{"compound": "amorphous phase of InGaZnO4 (270 K/ps quench)", "system": "Ga atom (bonded to 4 O; 3.63 Å from the defect) at an O vacancy (charge +2; the missing O was bonded to 1 In and 2 Zn; nearest metals Zn at 2.6 Å, Zn at 2.7 Å, In at 3.1 Å, Zn at 3.5 Å and Ga at 3.6 Å)", "method": "r2SCAN", "remark": "not checked against measurements; a learned potential made the glass; includes a lasting rearrangement of the glass; without the cell's charged background, about 0.2 eV higher per unit of positive charge; with the core hole its sign may differ", "initial-state ΔBE(Ga 1s) vs. the Ga mean in the defect-free film [eV]": -0.11, "Ga 1s binding energy shift without final-state effects, relative to the same atom in the absence of the defect [eV]": -0.21}